Computed values

r²SCAN gives Ru$_{2}$Ba$_{3}$NaO$_{9}$ [P6$_{3}$/mmc] (remark: not the ground state) a max. atomic spin moment m$_{s}$ of 1.359 μB.
WC predicts that Li$_{16}$AuCu$_{3}$ [I4/m] (remark: doubtful: it includes the strain energy of another functional's geometry) has an E$_{mix}$ (ref. AuLi$_{4}$ and CuLi$_{4}$, both I4/m) of 0.308 meV atom⁻¹.